First-principles data

compound & space group & system & functional & remark & formation energy [eV] \\
\hline
Mg2Ga3AlO8 & C2/m & neutral oxygen-site vacancy (V_O) (next to 2 Ga and 2 Mg), 28-atom host supercell, chemical potentials taken from the elemental phases & DFT (r2SCAN) & - & 5.47 \\
In5Te6 & C2/m & neutral tellurium-site vacancy (V_Te) (site 1 of 2), supercell size: 33 atoms, chemical potential limit: In-rich & hybrid DFT (HSE06) & doubtful: it includes the strain energy of another functional's geometry & 0.94 \\
HfVCo4 & F-43m & neutral Co vacancy, 24-atom cell, from the pure elements & DFT (r2SCAN) & doubtful & 1.94 \\
TaNb2MoS8 & Pmm2 & neutral S vacancy (site 2 of 4), 24-atom cell, from the pure elements & r2SCAN+SOC & doubtful: it includes the strain energy of another functional's geometry & 2.32 \\
Mg2Cd4SeTe5 & Pmm2 & neutral magnesium-site vacancy (V_Mg) (site 1 of 2), 24-atom host supercell, chemical potentials taken from the elemental phases & r2SCAN+rVV10 & - & 4.15 \\
Sr6ZnBi2 & P31m & neutral strontium-site vacancy (V_Sr) (11-fold site), 27-atom host supercell, chemical potentials taken from the elemental phases & DFT (r2SCAN) & - & 0.52 \\
InB4PSb4 & I-4 & neutral antimony self-interstitial (Sb_i), 30-atom host supercell, chemical potentials taken from the elemental phases & DFT (PBEsol) & - & 4.51 \\
WMoGeSi3 & P4/mmm & neutral silicon-site vacancy (V_Si) (next to 1 Mo, 5 Si and 4 W), 48-atom host supercell, chemical potentials taken from the elemental phases & DFT (PBEsol) & - & 2.93 \\
In4Ga4Se7Te & Pm & neutral O interstitial, 32-atom cell, from the pure elements & r2SCAN+D3(BJ) & - & -2.31 \\
NbTeBr3 & P2/c & neutral niobium-site vacancy (V_Nb), 40-atom host supercell, chemical potentials taken from the elemental phases & PET-OMat-S+D3(BJ) (machine-learned potential) & - & 3.15 \\
Ta4Nb3W & P4/mmm & neutral Nb-on-Ta antisite (14-fold site), 32-atom cell, from the pure elements & PET-OMat-S (machine-learned potential) & - & 0.06 \\
V3PdCu & I4mm & neutral Cu vacancy, 25-atom cell, from the pure elements & BEEF-vdW & doubtful: it includes the strain energy of another functional's geometry & 0.94 \\
TaNb5AsP5 & P1 & neutral phosphorus-site vacancy (V_P) (site 2 of 5), 48-atom host supercell, chemical potentials taken from the elemental phases & r2SCAN+D3(BJ)-ATM & - & 4.56 \\
Pb3CdSn3Te7 & P1 & neutral tellurium antisite on the lead site (Te_Pb) (site 2 of 3), 28-atom host supercell, chemical potentials taken from the elemental phases & DFT (PBEsol) & - & 1.37 \\
Ta4W3Mo4 & C2/m & neutral tungsten-site vacancy (V_W) (next to 4 Mo, 2 Ta and 2 W), 44-atom host supercell, chemical potentials taken from the elemental phases & hybrid DFT (HSE06) & doubtful: it includes the strain energy of another functional's geometry & 4.71 \\
Si2C & P2/m & neutral C vacancy (next to 1 C), 24-atom cell, Si-rich & PET-OMat-S (machine-learned potential) & - & 2.86 \\
Hf2Pt9Bi & P4/mmm & neutral platinum antisite on the hafnium site (Pt_Hf), 24-atom host supercell, chemical potentials taken from the elemental phases & DFT (PBEsol) & - & 4.34 \\
HfVS2Se2 & Cm & neutral selenium-site vacancy (v_Se) (next to 1 Hf and 2 V), 36-atom host supercell, chemical potentials taken from the elemental phases & r2SCAN+D3(BJ) & - & 0.74 \\
WMo11 & Immm & neutral tungsten antisite on the molybdenum site (W_Mo) (site 2 of 5), supercell size: 24 atoms, chemical potential limit: Mo-rich & mBEEF & doubtful: it includes the strain energy of another functional's geometry & 0.00 \\
In5Ga2PSb6 & Cm & neutral gallium-site vacancy (V_Ga) (site 1 of 2), 42-atom host supercell, chemical potentials taken from the elemental phases & BEEF-vdW & doubtful: it includes the strain energy of another functional's geometry & 1.91 \\
LaPd6Cu6 & C2/m & neutral Pd vacancy (site 3 of 3), 26-atom cell, from the pure elements & PET-MAD-S 1.6 (machine-learned potential) & - & 1.70 \\
InGa6As4Sb3 & P1 & neutral arsenic-site vacancy (V_As) (site 4 of 4), 28-atom host supercell, chemical potentials taken from the elemental phases & mBEEF & doubtful: it includes the strain energy of another functional's geometry & 2.87 \\
BaMgAu2Ga & I-4m2 & neutral magnesium antisite on the gold site (Mg_Au), 25-atom host supercell, chemical potentials taken from the elemental phases & hybrid DFT (HSE06) & doubtful: it includes the strain energy of another functional's geometry & 1.35 \\
La4GaSb & C2/c & neutral lanthanum antisite on the antimony site (La_Sb), 24-atom host supercell, chemical potentials taken from the elemental phases & DFT (PBEsol) & - & 3.16 \\
GaAl6P7 & R3 & neutral copper interstitial defect (Cu_i), 28-atom host supercell, chemical potentials taken from the elemental phases & DFT (LDA) & doubtful: it includes the strain energy of another functional's geometry & 1.71 \\
Ti5Ru2C3 & R-3m & neutral ruthenium antisite on the titanium site (Ru_Ti) (site 3 of 3), 40-atom host supercell, chemical potentials taken from the elemental phases & DFT (PBEsol) & - & 1.44 \\
Ga6P2As3Sb & Pmm2 & neutral antimony antisite on the phosphorus site (Sb_P), 24-atom host supercell, chemical potentials taken from the elemental phases & optB86b-vdW & doubtful: it includes the strain energy of another functional's geometry & 0.97 \\
ScPt7 & Fm-3m & neutral scandium-site vacancy (V_Sc), supercell size: 32 atoms, chemical potential limit: Pt-rich & SevenNet-l3i5 (machine-learned potential) & - & -0.10 \\
YCuAl2 & C2/m & neutral oxygen interstitial defect (O_i), 36-atom host supercell, chemical potentials taken from the elemental phases & DFT (LDA) & doubtful: it includes the strain energy of another functional's geometry & -4.28 \\
MgZn7O8 & I-42m & neutral lithium interstitial defect (Li_i), 32-atom host supercell, chemical potentials taken from the elemental phases & SevenNet-l3i5 (machine-learned potential) & - & -0.62 \\
Ba2Fe2OSe2F2 & I4/mmm & neutral iron self-interstitial (Fe_i), 36-atom host supercell, chemical potentials taken from the elemental phases & DFT (PBEsol) & - & 3.99 \\
Ta13W3 & Amm2 & neutral tungsten-site vacancy (V_W) (next to 7 Ta and 1 W), supercell size: 32 atoms, chemical potential limit: W-rich & DFT (PBEsol) & - & 3.26 \\